DFT results

* Mn₂ZnGa(110) slab [Fm3̄m, cubic], slab thickness = 4.1 Å: r2SCAN near-Fermi-level density of states (DOS, window half-width ≈ 0.2 eV) 0.603 states/eV per atom, maximum site-projected spin moment 4.128 Bohr magnetons
* ZrTiTa2Si8 [Amm2], neutral Ti-on-Si antisite (next to 4 Si, 2 Ta and 2 Ti), 36-atom cell, from the pure elements: r2SCAN+SOC (remark: doubtful: it includes the strain energy of another functional's geometry) defect formation energy 0.36 eV
* CoPd₃Si₄ [Pm, monoclinic], Ga substituting for Si (Ga_Si) (site 4 of 4), substitution level 1/16: r2SCAN ΔE_sub -0.07 eV
* SrZn2AlSi [C2]: PBEsol V/N 19.1 Å³ per atom